DFT results

compound & case & functional & remark & result \\
\hline
low-cristobalite SiO2(101) (single-silanol coverage: 4.9 nm⁻²) & band of the Si-O stretch of OH bonded to Si (mixed with the motion of the slab's own bonds; bend of OH bonded to Si; the lower in wavenumber of 2 such; one mode per cell) at the reacting site before the step Zn-O-H* + Hf(NMe2)4 → Zn-O-Hf(NMe2)3* + HNMe2 (earlier: ZnMe2 binds at O-H and loses Me as CH4, then H2O replaces the grafted group's Me with OH, releasing CH4), A_cell = 1.6 nm² & PBEsol & not checked against measurements & infrared intensity per cell for polarization perpendicular to the surface 64 km/mol \\
β-Si3N4(10-10) with 4.5 NH2 and 4.5 NH per nm² & band of the wag of NH2 bonded to Si (one mode per cell) at the reacting site after the step N-H* + SiMe3(NMe2) → N-SiMe3* + HNMe2, 1.3 nm² cell & rev-vdW-DF2 & not checked against measurements; the product may have lower forms; less sure, as it couples to atoms that were held & infrared intensity per cell for polarization perpendicular to the surface 27 km/mol \\
Ru(0001) with no preadsorbed species & band of the symmetric Ru-C stretch of CH2 bonded to C and three Ru (mixed with the skeletal bend at Ru bonded to C and 9 Ru; one mode per cell) at the reacting site after the step ZnEt2 → ZnEt* + Et*, A_cell = 1.0 nm² & r²SCAN+rVV10 & not checked against measurements; the product may have lower forms & infrared intensity per cell for polarization perpendicular to the surface 0.1 km/mol \\
dimerized Si(100) slab (2×1 reconstruction, one terminal H per dimer atom) & band of the bend of CH bonded to two C (mixed with the C-C stretch of CH bonded to two C; the highest in wavenumber of 7 such; one mode per cell) at the reacting site after the step Si-H* + CoCp2 → Si-C5H5* + CoH(C5H5), A_cell = 1.2 nm² & PBEsol & not checked against measurements; the product may have lower forms & infrared intensity per cell for polarization perpendicular to the surface 0.1 km/mol \\
(111)-oriented diamond with hydrogen termination (one H per topmost C) & band of the symmetric C-H stretch of CH3 bonded to N (6 modes per cell) at the reacting site after the step C-H* + Hf(NMe2)4 → C-Hf(NMe2)3* + HNMe2, A_cell = 0.9 nm² & rev-vdW-DF2 & not checked against measurements; the product may have lower forms & infrared intensity per cell for polarization perpendicular to the surface 16 km/mol \\
amorphous InGaZnO4 surface carrying 6.9 × 10¹⁴ OH/cm² & band of the bend of OH bonded to Al and In (mixed with the bend of OH bonded to Ga and In; the higher in wavenumber of 2 such; one mode per cell) at the reacting site after the step O-H* + O-AlCl2* → (O)2AlCl* + HCl (earlier: AlCl3 monomer binds at O-H and loses Cl as HCl), A_cell = 1.2 nm² & PBEsol & not checked against measurements; one small patch, and a learned potential made the glass; other bonds also changed, which the equation doesn't show; the product may have lower forms; rough, from few k-points & infrared intensity per cell, sum of the two in-plane polarizations 300 km/mol \\
Rh(111) with no preadsorbed species & band of the C-H stretch of CH bonded to two C and Rh (the higher in wavenumber of 2 such; 4 modes per cell) at the reacting site before the step C5H5* + H* → CpH (earlier: CpH dissociates at a bond to H), A_cell = 1.0 nm² & r²SCAN+rVV10 & not checked against measurements & infrared intensity per cell for polarization perpendicular to the surface 0.6 km/mol \\
bare GaN(10-10) & band of the antisymmetric deformation of CH3 bonded to N (the higher in wavenumber of 2 such; 2 modes per cell) at the reacting site after the step SiMe3(NMe2) → SiMe3* + NMe2*, A_cell = 1.0 nm² & rev-vdW-DF2 & not checked against measurements; the product may have lower forms & infrared intensity per cell for polarization perpendicular to the surface 0.4 km/mol \\
hydroxylated m-HfO2(-111) with 2.3 terminal and 2.3 bridging OH groups per nm² & band of the antisymmetric Hf-O stretch of O bonded to three Hf and Mo (mixed with the Mo-O stretch of O bonded to three Hf and Mo; the highest in wavenumber of 3 such; one mode per cell) at the reacting site after the step O-MoF5* + H2O → O-MoF4(OH)* + HF (earlier: MoF6 binds at O-H and loses F as HF), A_cell = 1.3 nm² & r²SCAN+rVV10 & not checked against measurements; other bonds also changed, which the equation doesn't show; the product may have lower forms; less sure, as it couples to atoms that were held & infrared intensity per cell for polarization perpendicular to the surface 25 km/mol \\
zinc-blende ZnS(110) with 1 ML of H2S (one per surface Zn), one-third dissociated into SH and H & band of the S-H stretch of hydrogen-bonded SH2 bonded to Zn (the lower in wavenumber of 2 such; one mode per cell) at the reacting site before the step S-H* + MoO2Cl2 → S-MoO2Cl* + HCl, A_cell = 1.2 nm² & rev-vdW-DF2 & not checked against measurements & infrared intensity per cell for polarization perpendicular to the surface 43 km/mol \\
bare Ir(111) & band of the wag of CH2 bonded to C and Ir (mixed with the rock of CH3 bonded to C; one mode per cell) at the reacting site before the step Et* + H* → C2H6 (earlier: C2H6 dissociates at a bond to H), 1.0 nm² cell & rev-vdW-DF2 & not checked against measurements & infrared intensity per cell for polarization perpendicular to the surface 6.4 km/mol \\
Ge(100)-(2×1), with one H on each dimer atom & band of the umbrella of CH3 bonded to C (mixed with the wag of CH2 bonded to C and N; one mode per cell) at the reacting site after the step Ge-H* + Hf(NEtMe)4 → Ge-NEtMe* + HfH(NEtMe)3, 1.3 nm² cell & PBEsol & not checked against measurements; the product may have lower forms; rough, from few k-points & infrared intensity per cell, sum of the two in-plane polarizations 6.2 km/mol \\